First-principles data

crystal  space group  system  functional  result
Li2ScMnS4  P2/m, #10  -  r²SCAN  lattice constant a 6.209 angstrom; unit-cell edge length b 3.641 angstrom; unit-cell edge length c 6.380 angstrom
Sn2OF5  C2/m, #12  point defect S_O, site fraction 1/4  r²SCAN  lattice constant a 9.306 angstrom; unit-cell edge length b 6.907 angstrom; unit-cell edge length c 8.418 angstrom; average bond length at the dopant site (3 nearest neighbors) 2.420 angstrom; relative change in volume per atom 4.729 %
ScZr2In3  Cmmm, #65  point defect Ti_Sc, site fraction 1/6  r²SCAN  lattice constant a 4.424 angstrom; unit-cell edge length b 13.33 angstrom; unit-cell edge length c 4.442 angstrom; average bond length at the dopant site (12 nearest neighbors) 3.106 angstrom; relative change in volume per atom -0.633 %
TlCdCl3  Imma  -  HSE  lattice constant a 7.331 angstrom; unit-cell edge length b 10.25 angstrom; unit-cell edge length c 7.431 angstrom
Zr2CuAl5  Pbam  -  r²SCAN  lattice constant a 5.721 angstrom; unit-cell edge length b 11.39 angstrom; unit-cell edge length c 4.065 angstrom
ordered NbW0.5Mo0.5  -  (110) film, thickness ≈ 9 Å  GGA-PBEsol  lattice constant a 4.523 angstrom; unit-cell edge length b 6.396 angstrom; nearest-neighbor distance averaged over all atoms 2.708 angstrom; thickness between the outermost atoms 6.700 angstrom
HfWSi  Pnma  Mo substituting for W, 12.5% Mo  r²SCAN  lattice constant a 6.905 angstrom; unit-cell edge length b 3.503 angstrom; unit-cell edge length c 8.157 angstrom; average bond length at the dopant site (6 nearest neighbors) 2.625 angstrom; relative change in volume per atom 0.005 %
MoRu5Co  P3m1  W substituting for Mo (next to 3 Co, 6 Mo and 3 Ru), 25% W  GGA-PBEsol  lattice constant a 2.689 angstrom; unit-cell edge length c 29.58 angstrom; average bond length at the dopant site (12 nearest neighbors) 2.676 angstrom; relative change in volume per atom 0.133 %